We ran r²SCAN+D3(BJ) on Ti$_{3}$SO$_{5}$ (#157) (remark: without LO-TO splitting) and found that its highest optical phonon frequency at Γ is 637 cm-1.